DFT results

Q: What does optPBE-vdW give for a neutral Nb vacancy in MgNbGa2 (P4/mmm) (32-atom cell)?
A: The density of states within about 0.4 eV of the Fermi level is 0.406 states/eV per atom.

Q: What does r²SCAN+rVV10 give for a substitutional lead impurity at the indium site (PbIn) (site 1 of 2) in Y3Sc3In2N8 (yttrium scandium indium nitride) (Pm, No. 6) (1 out of 4)?
A: The substitution energy is 2.36 eV.

Q: What does HISS give for the (110) facet of V5Mo intermetallic (C2/m, No. 12) (film thickness 11.0 Å)?
A: The work function is 4.01 eV.

Task: estimate the DFT-LDA result for In substituting for Au in Sc2AuAg3 (P4mm) (1 in 4) (remark: doubtful: it includes the strain energy of another functional's geometry).
Answer: substitution energy 0.81 eV

Task: estimate the DFT (r2SCAN) result for a substitutional rhenium impurity at the zinc site (ReZn) in stannite copper zinc germanium sulfide (1 out of 5).
Answer: lattice constant a 5.294 Å, lattice constant c 10.63 Å, mean distance from the doped site to its 4 nearest neighbours 2.265 Å and change in volume per atom 0.552 %

Task: estimate the hybrid DFT (HSE06) result for a substitutional tellurium impurity at the arsenic site (TeAs) (site 2 of 2) in As1 B3 N2 (P3m1, No. 156) (1 out of 8) (remark: doubtful).
Answer: density of states within about 0.4 eV of the Fermi level 0.136 states/eV per atom

Q: What does GAM give for the (100) surface of Sc2S2Se (Immm) (3.7 Å film)?
A: The ionization potential is 5.63 eV.

Task: estimate the DFT (r2SCAN) result for a neutral Zr vacancy in ZrTi3CrC5 (R3m) (40-atom cell).
Answer: mean outward shift of the defect site's first shell of neighbours -0.008 Å and largest shift of a host atom 0.218 Å

Task: estimate the DFT (r2SCAN) result for a substitutional magnesium impurity at the copper site (MgCu) in L12 AuCu3 (1 out of 24) (remark: doubtful).
Answer: density of states within about 0.4 eV of the Fermi level 0.291 states/eV per atom

Task: estimate the hybrid DFT (HSE06) result for the (10-10) facet of SrPtZn intermetallic (P-62m, No. 189) (film thickness 6.3 Å).
Answer: density of states within about 0.2 eV of the Fermi level 0.246 states/eV per atom

Task: estimate the r²SCAN+SOC result for the (001) facet of BaIr4Si4 (barium iridium silicide) (I4/m, No. 87) (film thickness 8.2 Å).
Answer: density of states within about 0.2 eV of the Fermi level 0.490 states/eV per atom

Q: What does DFT (PBEsol) give for Br3 Cd3 Sb1 (Pm-3m, No. 221)?
A: The energy of formation is -0.55 eV per atom.

Q: What does hybrid DFT (HSE06) give for InAlAsSb (R3m)?
A: The volume is 28.8 Å³ per atom.

Task: estimate the DFT (r2SCAN) result for the (11-20) facet of Hf3ZrBi2P2 (hafnium zirconium bismuth phosphide) (P3m1, No. 156) (film thickness 5.7 Å).
Answer: surface energy 1.44 J/m²

Task: estimate the vdW-DF result for the (101) facet of CrIr intermetallic (P4/mmm, No. 123) (film thickness 4.3 Å).
Answer: work function 4.84 eV

Task: estimate the BEEF-vdW result for Al1 Au3 Ga2 Ti3 Zn3 (P-1, No. 2).
Answer: density of states within about 0.4 eV of the Fermi level 0.658 states/eV per atom and energy of mixing from TiAuZnGa and TiAuZnAl in the Pmmm structure 0.205 meV/atom